1. Co-Au-Sn compound CoAuSn2 (P-3m1), substitutional iron on the cobalt site, 1 of 9 replaced: DFT (PBEsol) substitution energy E_sub 0.55 eV
2. Ir-Rh-Zn-Sn compound IrRhZnSn (F-43m), (110)-oriented surface, 11.0-Å-thick slab: hybrid DFT (HSE06) vacuum work function 4.89 eV
3. imiterite (Ag2HgS2) (P2_1/c), (010)-oriented surface, 11.8-Å-thick slab: DFT (r2SCAN) ionisation energy 5.57 eV
4. Ruddlesden-Popper Sr3Mn2O7, substitutional rhenium on the manganese site, 1 of 8 replaced: AK13 (remark: not the ground state; doubtful) net spin magnetisation per cell 22 Bohr magnetons, maximum local spin moment 3.239 Bohr magnetons
5. Pt-Al compound Pt2Al3 (P-3m1), substitutional ruthenium on the platinum site, 1 of 18 replaced: rSCAN electronic DOS in a window of about ±0.4 eV centered on the Fermi energy 0.208 states/eV per atom
6. BaZnAl3, (100) film, about 13 Å thick: DFT (r2SCAN) theoretical E_gap 0.00 eV
7. Ca-Zn-Cd compound Ca3Zn3Cd (Imm2): DFT (r2SCAN) ΔH_f -0.26 eV/atom
8. SrMgBiI (strontium magnesium bismuth iodide) (R-3m), two-dimensional (2D) nanosheet, layer count 1: HLE17 electron affinity 4.39 eV
9. Heusler-type trimanganese silicide, substitutional chromium on the silicon site, 1 of 8 replaced: DFT (PBEsol) (remark: doubtful: two programs disagree under PBEsol) DOS spin polarization near E_F 39.05 %, net spin magnetisation per cell 2.647 Bohr magnetons, maximum local spin moment 1.952 Bohr magnetons
10. BaCuSb (P63/mmc), (11-20) surface, 9.1 Å film: N12-SX theoretical minimum direct band gap 1.240 eV
11. TiTaSi4 (F222), neutral Ti vacancy, 36-atom cell, from the pure elements: DFT (r2SCAN) formation enthalpy 4.01 eV
12. Mn-Fe compound MnFe7 (Cmmm): SevenNet-l3i5 (machine-learned potential) (remark: without LO-TO splitting) ω_max(Γ) 279 cm-1
13. Ag-Cu-Al compound AgCu2Al (Pmmn): DFT (PBEsol) volume per atom 13.4 Å^3/atom
14. D022 niobium trialuminide (I4/mmm): TM electronic DOS in a window of about ±0.2 eV centered on the Fermi energy 0.156 states/eV per atom, Fermi-surface average of v_F 2.916 10⁵ m/s
15. YCu6O8Cl (Fm-3m), substitutional zinc on the copper site, 1 of 12 replaced: DFT (PBEsol) electronic DOS in a window of about ±0.4 eV centered on the Fermi energy 0.424 states/eV per atom
16. SrCaZrPbO6 (R3): DFT (PBEsol) C44 62.83 GPa, max. Γ phonon freq. (computed cell) 691.4 cm-1, mixing enthalpy with respect to R3 Ca2ZrPbO6 and R3 Sr2ZrPbO6 8.978 meV per atom, ν (Hill average) 0.299, longitudinal sound velocity v_l (polycrystalline) 5.883 km s⁻¹, isotropic aggregate V_S 3.152 km s⁻¹